DFT results

* TaRu(11-20) slab in R-3m, 5.8 Å film: MACE-MPA-0 (machine-learned potential) γ_surf 2.26 J/m2
* TiGeSi(0 1 0) slab in Imm2, 5.2 Å film: LDA (remark: doubtful: it includes the strain energy of another functional's geometry) γ_surf 1.88 J/m2
* ordered W0.2Mo0.8(0 1 0) slab in Fmmm, 8.9 Å film: MACE-MPA-0 (machine-learned potential) γ_surf 2.86 J/m2
* C38-type MnAlGe(1 0 0) slab, 5.8 Å film: vdW-DF2 (remark: doubtful: it includes the strain energy of another functional's geometry) γ_surf 1.00 J/m2
* ordered Mg0.2Zn0.8O(1 0 0) slab in C2/m, 4.3 Å film: PBEsol γ_surf 1.97 J/m2
* TaPbSe2(11-20) slab in P-6m2, 8.5 Å film: SevenNet-0 (machine-learned potential) γ_surf 0.53 J/m2
* NiSi(0 1 0) slab in Pmmn, 11.4 Å film: vdW-DF-cx (remark: doubtful: it includes the strain energy of another functional's geometry) γ_surf 2.13 J/m2
* Hg3Zn2SeTe4 in R3m, (11-20) surface, 6.6 Å film: MACE-MPA-0 (machine-learned potential) γ_surf 0.10 J/m2